Simulation summary

tetragonal MnFe₃ [P4/mmm, no. 123], neutral Fe vacancy, Fe-rich / r2SCAN / defect formation energy 1.57 eV
tetragonal BaHgS₂ [I4/mcm, no. 140], neutral Hg vacancy, Hg-rich / r2SCAN+rVV10 / defect formation energy 2.03 eV
Cs8Fe8SnSi15O48 [P1], neutral O vacancy, O-rich / r2SCAN+U / defect formation energy 2.84 eV
L10 FePt [P4/mmm, no. 123], neutral Fe vacancy, Fe-rich / r2SCAN / defect formation energy 1.49 eV
cubic Lu₂PtGa [Fm3̄m, no. 225], neutral Ga vacancy, Ga-rich / r2SCAN / defect formation energy 0.89 eV
Ca6Bi2S9 [P-3m1], neutral S vacancy, S-rich / r2SCAN+rVV10 / defect formation energy 1.96 eV
monoclinic BaPbO₂ [P2₁/c, no. 14], neutral Pb vacancy, Pb-rich / r2SCAN / defect formation energy 4.15 eV
orthorhombic Tl₂LaCl₅ [Pnma, no. 62], neutral Cl vacancy, Cl-rich / r2SCAN+rVV10 / defect formation energy 4.15 eV
scheelite-type LuVO₄, neutral O vacancy, O-rich / r2SCAN / defect formation energy 4.75 eV
Zr3Re10N20 [Pmma], neutral N vacancy, N-rich / r2SCAN / defect formation energy 0.25 eV
triclinic Hf₁₂O₂₃ [P1, no. 1], neutral Hf vacancy, Hf-rich / r2SCAN / defect formation energy 4.04 eV
Ba3GaN3 [P63/m], neutral N vacancy, N-rich / r2SCAN / defect formation energy 0.88 eV
trigonal BiHfTaO₆ [P312, no. 149], neutral O vacancy, O-rich / r2SCAN / defect formation energy 5.46 eV
cubic NaBa₃SiS₃ [I4̄3m, no. 217], neutral S vacancy, S-rich / r2SCAN / defect formation energy 4.72 eV
tetragonal ordered Rb₀.₅K₀.₅Si [I4₁/acd, no. 142], neutral K vacancy, K-rich / r2SCAN / defect formation energy 1.44 eV
monoclinic TlSrVO₅ [C2/c, no. 15], neutral O vacancy, O-rich / r2SCAN / defect formation energy 0.96 eV
orthorhombic V₂SiO₄ [Imma, no. 74], neutral Si vacancy, Si-rich / r2SCAN / defect formation energy 2.73 eV
Cr₂AlC MAX phase [P6₃/mmc, no. 194], neutral Al vacancy, Al-rich / r2SCAN / defect formation energy 2.69 eV
Cs8PdI6 [I4/mmm], neutral I vacancy, I-rich / r2SCAN+rVV10 / defect formation energy 3.74 eV
cubic Mg₄Ir₇Si₆ [Im3̄m, no. 229], neutral Mg vacancy, Mg-rich / r2SCAN / defect formation energy 2.94 eV
triclinic Hf₅Zr₁₅O₃₇S [P1, no. 1], neutral Zr vacancy, Zr-rich / r2SCANh / defect formation energy 0.71 eV
hexagonal Ac₃MnSi₅ [P6̄2m, no. 189], neutral Mn vacancy, Mn-rich / r2SCAN / defect formation energy 0.50 eV
trigonal Ni₈MnO₉ [P3̄1m, no. 162], neutral Ni vacancy, Ni-rich / r2SCAN+U / defect formation energy 1.60 eV
calcite-type GaBO₃, neutral O vacancy, O-rich / r2SCAN / defect formation energy 6.39 eV